First-principles data

Calculations on the Hf-O bond of Hf(OH)₃-OAl(OH)₂(H₂O) (model cluster of doped or mixed HfO₂) cleaved in water by H₃PO₄ (3 further explicit waters, etchant at 1 mol/L, a path on which the metal first binds the new group) with PBE0-D3(BJ)/SMD//B3LYP-D4 (remark: this method missed its lab check; the change with temperature is unreliable; the metal has fewer neighbors than in many solids, so may react far more easily than its film; the metal may hold too few waters; ωB97M-V's barriers on metals are below measured ones; forms with a further bridge, which can be much lower, were left out) yield a common logarithm of the transition-state theory (TST) rate per bond per second in 1 molar etchant at 80 °C of 6.9 and a common logarithm of the transition-state theory (TST) rate per bond per second in 1 molar etchant at 160 °C of 7.9. With LC-ωPBE-D3(BJ)/SMD//B3LYP-D4, we obtain for the cleavage of the Hf–O bond by aqueous F⁻ in the HfF₃-OHf(OH)₃ cluster model of HfO₂ (3 further explicit waters, etchant at 1 mol/L, a path on which the metal first binds the new group) (remark: this method missed its lab check; the change with temperature is unreliable; the metal has fewer neighbors than in many solids, so may react far more easily than its film; the metal may hold too few waters; ωB97M-V's barriers on metals are below measured ones; forms with a further bridge, which can be much lower, were left out) a common logarithm of the transition-state theory (TST) rate per bond per second in 1 molar etchant at 80 °C of 2.1.